Simulation summary

1. Mg3MoO6(11-20) slab (R-3): r2SCAN specific surface energy 1.04 J/m2